[DFT-HSE06] tetragonal germanium(IV) oxide, germanium vacancy paired with substitutional silicon on the germanium site, charge -3, spin 1/2, about C1 symmetry, nucleus: Ge with 6 O at 1.88 to 1.93 Å, 3.16 Å from the atom with the most spin: e²qQ/h of ⁷³Ge = 17.3 MHz, electric field gradient asymmetry parameter = 0.30, local spin population from Voronoi analysis = -0.001 electrons, s contribution to the site's PAW-sphere spin magnetisation = -0.001 electrons, N_p↑ − N_p↓ in the atom's PAW sphere = -0.001 electrons
[rev-vdW-DF2] MoCl₅ adsorbed on Mo(321) with a precoverage of 7.2 CO nm⁻², supercell area of 1.11 nm² (remark: the layer rearranges into a higher form than its reference, and a lower one may exist; it may split as it lands): shortest adsorbate-surface Mo-Mo bond length = 2.66 Å, shortest interfacial Cl–Mo bond, adsorbate Cl to surface Mo = 2.41 Å, maximum Mo–Cl bond distance in the adsorbate = 2.51 Å
[TASK on r2SCAN geometries] rutile-phase GeO₂ (space group P42/mnm) with 2.08% of the Ge atoms replaced by Ce (7.5×10²⁰ cm⁻³), q = 0 dopants in a periodic supercell, undoped-host r2SCAN lattice parameters, site symmetry D_2h, scalar-relativistic (remark: not checked against measurements; another form is close in energy, and other methods may prefer it): conduction band velocity normalized to the undoped band's at the level one electron per dopant would reach (corrected for the dopant array's band folding) = 0.98, spectral weight of the unfolded conduction band at the level corresponding to one electron per dopant = 92 %, fraction of conduction-band weight on cerium at the level one electron per dopant would fill to = 1.0 %, projected weight of the undoped conduction band on the atom to be replaced, at the level one electron per dopant would reach = 1.2 %
[r2SCAN ΔSCF on HSE06 geometries] SiO2 on the polar faces of 4H-SiC, Si atom (bonded to 3 C at 1.90 to 1.95 Å and 1 Si at 2.51 Å; 1.9 Å from the defect's centre; 3.2 Å into the 4H-SiC from the interface at the Si face (0001) of 4H-SiC) at a C vacancy (charge -2; 1.3 Å into the 4H-SiC from the interface at the Si face (0001) of 4H-SiC) in a stack (remark: atoms' shifts narrowly missed their lab check; one small model of the interface; the frozen core made Si's shifts 12% too large in test molecules): ΔE_B(Si 2p) relative to the same atom in the defect-free system = -1.95 eV
[HSE06 on r2SCAN geometries] amorphous In-Ga-Zn oxide (In:Ga:Zn = 1:4:1), In atom (with a share of the trapped electrons; neighbours O at 2.16, 2.20 and 2.28 Å; nearest metal Ga at 2.83 Å; 2.54 Å from the defect) at interstitial H (charge -1; as a hydroxyl; nearest metals Ga at 2.4 Å, Ga at 2.5 Å, In at 2.5 Å, Ga at 3.3 Å and Ga at 3.5 Å) (remark: such values missed their lab check, which had only other elements; a learned potential made the glass; the structure isn't a minimum in HSE06; metals trap two of the electrons, and in HSE06 such forms are almost never as stable as charge +1; includes a lasting rearrangement of the glass): ¹¹⁵In C_Q = -270 MHz, quadrupolar asymmetry parameter η_Q = 0.45
[RPBE//r2SCAN+rVV10] In₀.₅Ga₀.₅As(110) at zero adsorbate coverage, etch step (*AsH)(*Br)2GaBr → the surface without it + GaBr3(g) (GaBr3 leaving; once the site has reacted with 3 HBr), 1.46 nm² supercell (remark: not checked against measurements; no saddle was found; the alloy is an ordered stand-in): barrier height = 0.44 eV
[r2SCAN+rVV10] clean Rh(111) surface, band of the Si-H stretch of SiH bonded to Cl and two Rh (one mode per cell) at the reacting site before the step SiH2Cl* → SiH2* + Cl* (earlier: SiH2Cl2 dissociates at its bond to Cl), 1.0 nm² surface cell: bond length averaged over the stretching bonds = 1.483 Å, Cartesian IFC between the bonded atoms in the bond direction = 16.8 eV/Å²
[HSE06 ΔSCF] amorphous SiO₂ film on amorphous InGaZnO₄, Si atom (bonded to 4 O at 1.58 to 1.68 Å; 3.3 Å from the defect's centre; 0.3 Å into the amorphous SiO2 from the interface) at an O vacancy (charge +2; 3.2 Å into the amorphous SiO2 from the interface) in a stack (remark: atoms' shifts narrowly missed their lab check; one small model of the interface; includes a wider rearrangement of the stack; atoms move off their sites; the frozen core made Si's shifts 12% too large in test molecules): ΔE_B(Si 2p) relative to the same atom in the defect-free system = 0.91 eV
[DFT-r2SCAN] hexagonal lanthanum sesquioxide, interstitial hydrogen atom paired with substitutional zirconium on the lanthanum site, charge +2, C1 symmetry, local vibrational mode: the 2nd highest of 3 found about its light atoms, a bend or wag of H across its bond to O (remark: the structure may be metastable in r2SCAN; further local modes may be missing): harmonic wavenumber ν̃ = 1094 cm^-1, harmonic vibrational frequency of the deuterated defect (H → D) = 785 cm^-1
[r2SCAN on HSE06 geometries] monoclinic HfO2 (P21/c), Ba on Hf's site next to W on Hf's site, charge +1, spin 1/2, about C1 symmetry, nucleus: Ba with 8 O at 2.41 to 3.27 Å, part of the defect, 4.43 Å from the atom with the most spin (remark: a lower, rearranged state exists; the isotropic part lacks core polarization): isotropic ¹³⁷Ba hyperfine coupling a = 86.8 MHz, anisotropic ¹³⁷Ba hyperfine parameter b (A∥ = a + 2b) = 28.6 MHz
[DFT-HSE06] wurtzite aluminium nitride (P6₃mc, no. 186), aluminum vacancy paired with substitutional scandium on the aluminum site, charge 0, spin 3/2, about Cs symmetry, nucleus: N with 3 Al at 1.88 to 1.91 Å, 3.5 Å from the atom with the most spin: smallest-magnitude principal value of the ¹⁴N hyperfine tensor = -0.84 MHz, intermediate-magnitude principal value of the ¹⁴N hyperfine tensor = -0.92 MHz, principal ¹⁴N hyperfine coupling constant of largest magnitude = 32.2 MHz, core polarisation term of the ¹⁴N isotropic HFCC = -11.1 MHz
[DFT-HSE06] interstitial-type O defect near the boundary of non-crystalline HfO₂ on non-crystalline In₃GaZn₂O₈, 0.5 Å into amorphous In₃GaZn₂O₈ from interface 2, bonded to 1 Hf + 1 O + 2 Zn at charge 0 and to 2 Hf + 1 Zn at charge -2 (remark: one site in one model; a metastable level; the glass itself may hold the carrier; includes a wider rearrangement of the stack; the defect moves or rebonds away from this site; this method missed its lab check): (0/-1) charge transition level above the a-In₃GaZn₂O₈ VBM = 2.23 eV, (0/-1) charge transition level below the CBM of amorphous In₃GaZn₂O₈ = 0.04 eV, (0/-1) charge transition level above the a-HfO₂ VBM = 2.21 eV, (0/-1) charge transition level below the CBM of amorphous HfO₂ = 3.34 eV